First-principles data

* bare TiN(100), Ti atom (in Cl2Ti; bonded to 2 Cl, and to N of the surface) of the adsorbed product of the step TiCl3* → TiCl2* + Cl* (earlier: TiCl4 dissociates at its bond to Cl), coverage 0.86 per nm²: r2SCAN ΔSCF on r2SCAN+rVV10 geometries (remark: its lab check passed, but had no case like this; the product may have lower forms; less sure for a transition metal in a compound) core-level Ti 2p3/2 binding-energy shift (relative to the substrate's own line) -0.49 eV, initial-state part of the Ti 2p3/2 shift (relative to the substrate's own line) -0.55 eV, final-state (screening) part of the Ti 2p3/2 shift (relative to the substrate's own line) 0.06 eV
* OH-terminated anatase TiO2(001) (4.7 terminal OH nm⁻²), surface Ti atom (bonded to 5 O, and to Cl of the adsorbate; 1.6 Å below the adsorbate-free surface's top heavy atom; one of 2 alike) beside intact adsorbed Si(nPr)Cl3, adsorbate coverage of 0.78 per nm²: HSE06 ΔSCF on r2SCAN+rVV10 geometries (remark: its lab check passed, but had no case like this; the real surface's full reconstruction is left out; less sure for a transition metal in a compound) core-level Ti 2p3/2 binding-energy shift (relative to the substrate's own line) -0.11 eV